Calculated properties

Task: estimate the r²SCAN result for H_i near the SiO₂/Si₀.₇₅Ge₀.₂₅(110) interface, Si₀.₇₅Ge₀.₂₅ coherently strained to Si (Si₀.₇₅Ge₀.₂₅ side of interface 1, 0.2 Å in, coordinated by 1 Si when charged +1 and by 1 Si when charged -1) (remark: one site in one model; one charge is only metastable; its rebonding leaves an atom further out short of a bond; the same calculation in HSE06 missed its lab check).
Answer: E(+1/0) − E_V, with E_V of Si₀.₇₅Ge₀.₂₅ 0.74 eV

Q: What does r2SCAN ΔSCF on r2SCAN+rVV10 geometries give for an O atom (in OH; bonded to H, and to 2 Al of the surface) of the adsorbed product of the step H2O → OH* + H* (H2O dissociates at a bond to H) on bare Al(111) (coverage 0.91 per nm²) (remark: its lab check passed, but had no case like this; the product may have lower forms)?
A: The O 1s binding energy (referenced to the Fermi level, calibrated to one measured line) is 532.00 eV.

Q: What does r2SCAN+rVV10 give for (Sc, Li)-codoped rock-salt MgO (2 Sc and 2 Li replacing Mg, 16 formula units) (minimum-energy configuration among those examined, no residual stress, sp. gr. C2/m) (remark: not checked against measurements)?
A: The largest oxygen shift from the ideal position is 0.09 angstrom.

Task: estimate the rev-vdW-DF2 result for RuH(PF₃)* dissociation into RuH* and PF₃* on the Al/Ru-terminated RuAl(110) surface (remark: this method puts whole depositions too far uphill; a ligand is bound by another atom than usual).
Answer: energy of reaction with all species adsorbed separately 0.09 eV

Task: estimate the LAK on r2SCAN geometries result for an O atom (bonded to 3 In and 1 Ga; 3.10 Å from the defect) at an O vacancy (charge 0; the missing O was bonded to 1 In and 2 Zn; nearest metals Zn at 1.7 Å, Zn at 1.8 Å, In at 1.8 Å, In at 3.2 Å and Ga at 3.5 Å) in amorphous InGaZnO_x (In/Ga/Zn molar ratio 3/1/2) (remark: such values missed their lab check; a learned potential made the glass).
Answer: ¹⁷O C_Q 2.66 MHz

Task: estimate the BEEF-vdW on rev-vdW-DF2 geometries result for an ordered monolayer of the aminosilane C10H12F5NSi (O-H* + R-SiMe2(NMe2) → O-SiMe2R* + HNMe2, R = pentafluorophenyl) on hydroxylated α-quartz SiO₂(0001) (9.7 geminal silanols/nm²) (remark: this kind of calculation missed its lab check; at one density or more, includes a rearrangement of the surface).
Answer: optimal packing density among 1.95, 2.44 and 3.25 (lowest energy per molecule) 1.95 molecules/nm²

Task: estimate the GGA-PBEsol result for polar orthorhombic (Pca21) HfO2 with Si on 6.25% of the cation sites and Sn on 6.25% of the cation sites (stress-free, one quasi-random Hf28Si2Sn2O64 cell) (remark: not checked against measurements; the polar phase is strongly distorted; uncertain, as one strain is very soft).
Answer: bulk modulus (Voigt–Reuss–Hill average) 136 GPa and shear modulus (Voigt–Reuss–Hill average) 59 GPa

Task: estimate the r²SCAN result for the recoil ejection of H from the surface of Ge(100)-(2×1):H with one H per dimer Ge atom (kick 25° from the outward normal at a random open azimuth to the outermost H, which has 1 H-Ge bond to the surface, 1.28 nm² cell at 0 K) (remark: Bader's method divides the host's own bonds unreliably).
Answer: pre-recoil average Bader net charge of the germanium atoms bonded to it 0.28 e

Q: What does r2SCAN on r2SCAN+rVV10 geometries give for an isolated slab with 8 metal-atom layers built from bulk antipolar Pbca Hf₀.₅Zr₀.₅O₂ in the (210) orientation (orientation given in the axes of a 10.0 × 5.2 × 5.1 Å cell, Hf planes alternating with Zr planes, 3 H₂O per surface, in-plane cell area 73 Å²) (remark: not checked against measurements)?
A: The energy with respect to the bulk monoclinic (P21/c) phase and isolated H₂O at 0 K is 182.1 meV per cation and the parent-crystal ΔE vs. bulk monoclinic (P21/c) is 41.3 meV per cation.

Q: What does PBE0-D3(BJ) on r2SCAN+rVV10 geometries give for the reaction Zn-O + H2O → Zn-OH + H-O of one molecule with one Zn-O bond in amorphous ZnSnO3 (at one 1.98 Å bond picked for a low product, with the attacked Zn bonded to 5 O, and the leaving O to 2 Zn and 2 Sn at angles of 94°, 102° and 108° to the bond) (remark: barely checked against measurements; a learned potential made the glass; other bonds change too; probably about 0.2 eV too low, to judge by coupled cluster on molecules; the search is unsure in glasses with a metal; includes the molecule's move from another atom, where it may react more easily; the attacked bond doesn't fully break)?
A: The barrier height from the molecule's lowest-energy configuration adjacent to the bond is 1.73 eV.

Q: What does harmonic transition-state theory on rev-vdW-DF2 give for the elementary step Ta(CH₃)₂(NH)Cl(ad) → Ta(CH₃)₂Cl(ad) + NH(ad) on ε-TaN(101̄1) terminated by N atoms (remark: this method missed its lab check on barriers)?
A: The lg(k_fwd/s⁻¹) at 200 °C is 4.9, the lg(k_fwd/s⁻¹) at 300 °C is 6.2, the lg(k_fwd/s⁻¹) at 400 °C is 7.2 and the log10 of the backward rate constant in site⁻¹ s⁻¹ at 300 °C and unit coverages is 7.8.

Q: What does DD-r2SCAN + one-dimensional multiphonon theory with HSE06 coupling give for interstitial C in C (space group Fd-3m) (net spin 1 μB at charge -1 and 0 μB at charge -2, in a metastable form at charge -1) (remark: other routes probably dominate; such values missed their lab check badly, and real capture can be far faster)?
A: The electron-capture cross section of the -1 charge state at 300 K, direct multiphonon process is 7.7e-21 cm².